## Al2NP in P3m1, +2.4% equibiaxial strain in (0001)
r2SCAN results
calculated smallest direct gap: 0.147 eV

## BaSrHf2O6 in P4/mmm
PBE results
calculated smallest direct gap: 3.923 eV

## Tl3AsSe3 in R3m
GW (G₀W₀@PBE) results
calculated smallest direct gap: 1.410 eV
measured: band gap 1.3 eV

## Li2AsTaO6 in R3
r2SCAN results
calculated smallest direct gap: 3.478 eV